Calculated properties

Compound & Symmetry & System & Method & Remark & Isotropic ²⁷Al hyperfine coupling a [MHz] & Axial ²⁷Al hyperfine coupling b (A∥ = a + 2b) [MHz] \\
\hline
alpha-aluminium oxide & R3̄c & substitutional N on the O site next to substitutional C on the O site, charge 0, spin 1/2, about C1 symmetry, nucleus: Al with 5 O at 1.87 to 2.00 Å and 1 C at 2.04 Å, 2.04 Å from the atom with the most spin & DD-PBE0 on HSE06 geometries & the isotropic part lacks core polarization & 41.6 & 6.32 \\
wurtzite aluminium nitride & - & C interstitial, charge +1, spin 1/2, about Cs symmetry, nucleus: Al with 4 N at 1.85 to 1.91 Å, 1.91 Å from the atom with the most spin & r2SCAN on HSE06 geometries & the isotropic part lacks core polarization & -6.24 & -0.70 \\